DFT results

K4Ru(NO2)6 (space group R-3) | r²SCAN | phonon cut-off frequency ν_max 1402 1/cm | average phonon frequency 470 1/cm | first-moment Debye temperature 902 K | largest phonon DOS gap 439 1/cm | ZPVE 87.4 meV atom⁻¹ | specific heat c_v at 298 K 0.741 J/g·K